Calculated properties

formula, space group, functional, result
AgCuHgSnS4, #82, DFT (r2SCAN), mean on site force constant (Ag) 46 N/m; mean on site force constant (Cu) 62 N/m; mean on site force constant (Hg) 59 N/m; mean on site force constant (Sn) 200 N/m; mean on site force constant (S) 124 N/m
Ba4RhO6, #167, DFT (r2SCAN), mean on site force constant (Ba) 102 N/m; mean on site force constant (Rh) 425 N/m; mean on site force constant (O) 110 N/m
CaNi2Si, #194, DFT (r2SCAN), mean on site force constant (Ca) 61 N/m; mean on site force constant (Ni) 151 N/m; mean on site force constant (Si) 154 N/m
BeO, P42/mnm, DFT (r2SCAN), mean on site force constant (Be) 276 N/m; mean on site force constant (O) 333 N/m
Y3Al2, #136, DFT (r2SCAN), mean on site force constant (Y) 78 N/m; mean on site force constant (Al) 77 N/m
Ga3AsSe3, #8, r²SCAN+rVV10, mean on site force constant (Ga) 157 N/m; mean on site force constant (As) 191 N/m; mean on site force constant (Se) 129 N/m
HgAs2, #164, r²SCAN+rVV10, mean on site force constant (Hg) 7 N/m; mean on site force constant (As) 150 N/m
Na4PbO4, #2, DFT (r2SCAN), mean on site force constant (Na) 60 N/m; mean on site force constant (Pb) 377 N/m; mean on site force constant (O) 136 N/m
SrCu2Ga, #166, DFT (r2SCAN), mean on site force constant (Sr) 50 N/m; mean on site force constant (Cu) 89 N/m; mean on site force constant (Ga) 107 N/m
grattarolaite (Fe3O3(PO4)), R3m, r²SCAN+U, mean on site force constant (Fe) 291 N/m; mean on site force constant (P) 969 N/m; mean on site force constant (O) 294 N/m
Y3C4, #128, DFT (r2SCAN), mean on site force constant (Y) 165 N/m; mean on site force constant (C) 317 N/m
Sr(N3)2, #70, DFT (r2SCAN), mean on site force constant (Sr) 98 N/m; mean on site force constant (N) 707 N/m
YNi2Al3, #191, DFT (r2SCAN), mean on site force constant (Y) 110 N/m; mean on site force constant (Ni) 119 N/m; mean on site force constant (Al) 136 N/m
SmCrO3, #62, r²SCAN+U, mean on site force constant (Sm) 218 N/m; mean on site force constant (Cr) 373 N/m; mean on site force constant (O) 203 N/m
RbBa4Sb3O, #140, r²SCAN+rVV10, mean on site force constant (Rb) 35 N/m; mean on site force constant (Ba) 66 N/m; mean on site force constant (Sb) 66 N/m; mean on site force constant (O) 73 N/m
C6H8CdCl2N2, #11, r²SCAN+rVV10, mean on site force constant (N) 767 N/m; mean on site force constant (H) 249 N/m; mean on site force constant (Cd) 105 N/m; mean on site force constant (C) 791 N/m; mean on site force constant (Cl) 54 N/m
In2SiSeS2, P-1, r²SCAN+rVV10, mean on site force constant (In) 27 N/m; mean on site force constant (Si) 281 N/m; mean on site force constant (Se) 98 N/m; mean on site force constant (S) 141 N/m
CrNbO4, I41md, r²SCAN+U, mean on site force constant (Cr) 330 N/m; mean on site force constant (Nb) 412 N/m; mean on site force constant (O) 226 N/m
BaSn(PO4)2, P-3, DFT (r2SCAN), mean on site force constant (Ba) 67 N/m; mean on site force constant (Sn) 467 N/m; mean on site force constant (P) 1022 N/m; mean on site force constant (O) 349 N/m
CaCuMg14O16, #47, DFT (r2SCAN), mean on site force constant (Ca) 282 N/m; mean on site force constant (Cu) 201 N/m; mean on site force constant (Mg) 178 N/m; mean on site force constant (O) 189 N/m
MgMnSiO5, #2, r²SCAN+U, mean on site force constant (Mg) 137 N/m; mean on site force constant (Mn) 491 N/m; mean on site force constant (Si) 673 N/m; mean on site force constant (O) 300 N/m
Si7C, #215, DFT (r2SCAN), mean on site force constant (Si) 239 N/m; mean on site force constant (C) 216 N/m
RbRa2Ni2F9, #160, r²SCAN+U, mean on site force constant (Rb) 46 N/m; mean on site force constant (Ra) 101 N/m; mean on site force constant (Ni) 235 N/m; mean on site force constant (F) 85 N/m
NdHo3S6, #11, DFT (r2SCAN), mean on site force constant (Nd) 117 N/m; mean on site force constant (Ho) 139 N/m; mean on site force constant (S) 112 N/m
Zn2Mn3O8, #12, r²SCAN+U, mean on site force constant (Zn) 143 N/m; mean on site force constant (Mn) 478 N/m; mean on site force constant (O) 241 N/m
GaAlN2, #26, DFT (r2SCAN), mean on site force constant (Ga) 306 N/m; mean on site force constant (Al) 348 N/m; mean on site force constant (N) 328 N/m
WOBr4, #79, r²SCAN+rVV10, mean on site force constant (W) 445 N/m; mean on site force constant (O) 291 N/m; mean on site force constant (Br) 91 N/m
CaYCuTeS2, #63, DFT (r2SCAN), mean on site force constant (Ca) 60 N/m; mean on site force constant (Y) 119 N/m; mean on site force constant (Cu) 72 N/m; mean on site force constant (Te) 103 N/m; mean on site force constant (S) 104 N/m
LiGe2N3, #36, DFT (r2SCAN), mean on site force constant (Li) 69 N/m; mean on site force constant (Ge) 463 N/m; mean on site force constant (N) 331 N/m
CuFe2Rh3S8, #160, DFT (r2SCAN), mean on site force constant (Cu) 91 N/m; mean on site force constant (Fe) 137 N/m; mean on site force constant (Rh) 246 N/m; mean on site force constant (S) 168 N/m
Ag3MnS4, #121, DFT (r2SCAN), mean on site force constant (Ag) 53 N/m; mean on site force constant (Mn) 241 N/m; mean on site force constant (S) 108 N/m
FrY3F10, Fm-3m, DFT (r2SCAN), mean on site force constant (Fr) 83 N/m; mean on site force constant (Y) 245 N/m; mean on site force constant (F) 96 N/m